Simulation summary

With r²SCAN+D3(BJ), we obtain for monoclinic C₅H₃Cl₂HgI₂As in C2/c, monoclinic a hole effective mass (harmonic mean over directions) of 0.877 m₀.

Calculations on monoclinic CoPt₂Ni₈ in C2/m, monoclinic (+1% biaxial strain parallel to (010)) with GGA-PBEsol yield a maximum first-shell Co–neighbour separation r_max of 2.501 Å and a relative change in the (010) interplanar spacing of -1.246 %.